Simulation summary

[r2SCAN+rVV10] SrLaAgS3 (strontium lanthanum silver sulfide) (Pnma): elastic stiffness C44 = 31.3 GPa, elastic stiffness C55 = 25.7 GPa, elastic stiffness C66 = 27.5 GPa
[r2SCAN meta-GGA] Y2Pt4Al3Ge (yttrium platinum aluminum germanide) (P-4m2): elastic stiffness C11 = 198 GPa, elastic stiffness C12 = 99.7 GPa, elastic stiffness C13 = 127 GPa, elastic stiffness C33 = 198 GPa, elastic stiffness C44 = 61.6 GPa, elastic stiffness C66 = 42.9 GPa
[r2SCAN meta-GGA] aragonite-type praseodymium borate: elastic stiffness C44 = 70.5 GPa, elastic stiffness C55 = 70.7 GPa, elastic stiffness C66 = 42.8 GPa
[r2SCAN meta-GGA] Sr2Ge3Si (Fmmm) (remark: elastically unstable): elastic stiffness C11 = 76.8 GPa, elastic stiffness C12 = 12.8 GPa, elastic stiffness C13 = 35.7 GPa, elastic stiffness C22 = 63.5 GPa, elastic stiffness C23 = 40.1 GPa, elastic stiffness C33 = 78.7 GPa
[r2SCAN meta-GGA] CuPS3 (C2/m) (remark: elastically unstable): elastic stiffness C46 = -4.1 GPa
[r2SCAN meta-GGA] Sr4PtZn3 intermetallic (Pmm2): elastic stiffness C11 = 44.4 GPa, elastic stiffness C12 = 21.6 GPa, elastic stiffness C13 = 25.4 GPa, elastic stiffness C22 = 58.2 GPa, elastic stiffness C23 = 23.3 GPa, elastic stiffness C33 = 37.5 GPa
[r2SCAN+rVV10] Y3AuSe2 (yttrium gold selenide) (Immm): elastic stiffness C11 = 129 GPa, elastic stiffness C12 = 27.3 GPa, elastic stiffness C13 = 74.0 GPa, elastic stiffness C22 = 173 GPa, elastic stiffness C23 = 32.6 GPa, elastic stiffness C33 = 125 GPa
[r2SCAN+rVV10] GaSbS3 (Pnma): elastic stiffness C11 = 32.3 GPa, elastic stiffness C12 = 20.0 GPa, elastic stiffness C13 = 7.8 GPa, elastic stiffness C22 = 90.4 GPa, elastic stiffness C23 = 10.5 GPa, elastic stiffness C33 = 46.1 GPa
[r2SCAN meta-GGA] InCrS2 (indium chromium sulfide) (Cm): elastic stiffness C46 = -1.3 GPa
[r2SCAN+rVV10] Na2Pb3Br8 (sodium lead bromide) (C2/m): elastic stiffness C44 = 5.8 GPa, elastic stiffness C55 = 9.2 GPa, elastic stiffness C66 = 4.5 GPa, elastic stiffness C15 = 2.6 GPa, elastic stiffness C25 = -0.7 GPa, elastic stiffness C35 = 5.1 GPa
[r2SCAN meta-GGA] perovskite lanthanum rhodate: elastic stiffness C11 = 236 GPa, elastic stiffness C12 = 126 GPa, elastic stiffness C13 = 186 GPa, elastic stiffness C22 = 346 GPa, elastic stiffness C23 = 135 GPa, elastic stiffness C33 = 251 GPa
[r2SCAN+U] barium cobalt vanadate (BaCo2V2O8) (R-3): elastic stiffness C11 = 174 GPa, elastic stiffness C12 = 79.2 GPa, elastic stiffness C13 = 47.6 GPa, elastic stiffness C33 = 70.5 GPa, elastic stiffness C44 = 45.8 GPa, elastic stiffness C14 = -8.0 GPa